Simulation summary

r²SCAN+rVV10 predicts that the reaction B-N + H2S → B-SH + H-N of one molecule with one B-N bond in non-crystalline sp² BN (product side, one reacting bond of 1.41 Å picked for a low-energy TS, attacked B centre bearing 3 N, departing N bearing 3 B at 112° and 123° to the reacting bond) (remark: the glass is a bond-switching model; other bonds change too; the attacked bond doesn't fully break) has a B–N distance (attacked atom to leaving atom) of 1.52 Å, a B–S distance (attacked atom to the molecule's S) of 2.08 Å, a distance between the S of the molecule and the transferred H of 2.49 Å and a distance between the leaving-group nitrogen and the transferring hydrogen of 1.02 Å.